First-principles data

Within HSE06, Co2Si (space group P63/mmc) is found to have a lowest Γ-point phonon frequency excluding acoustic modes (imaginary reported as negative) of 56.30 cm⁻¹. RbCd3ZnPAs2 (space group Pmm2) was studied in optB88-vdW, where its lowest Γ-point phonon frequency excluding acoustic modes (imaginary reported as negative) equals -99.95 cm⁻¹. rock-salt MgSe (+5.4% shear strain between [110] and [001]) was studied in PBEsol, where its lowest Γ-point phonon frequency excluding acoustic modes (imaginary reported as negative) equals 188.7 cm⁻¹, its average lattice thermal conductivity at 300 K equals 9.594 W/(m K) and its orientation-averaged phonon thermal conductivity at 300 K for isotopically pure material equals 9.868 W/(m K). Within r2SCAN, intermetallic Zr4CdGa (space group I422) (+2% uniaxial strain along [110], other dimensions held) is found to have a lowest Γ-point phonon frequency excluding acoustic modes (imaginary reported as negative) of 89.21 cm⁻¹.